Calculated properties

Co2NiAl(100) surface in I4/mmm, no. 139, film thickness 5.3 Å | DFT-PBE | surface energy σ 2.21 J m-2
Bi2O2Te(101) surface in I4/mmm, no. 139, film thickness 3.8 Å | PBE+D4 | surface energy σ 0.66 J m-2
ordered InP0.5As0.25Sb0.25(010) surface in Cm, no. 8, film thickness 6.4 Å | DFT-PBEsol | surface energy σ 0.57 J m-2
hexagonal close-packed Zr(10-10) surface, film thickness 11.0 Å | DFT-PBEsol | surface energy σ 1.82 J m-2; vs measured: Zr (α (hcp), P63/mmc): mean surface energy 1.9 J/m²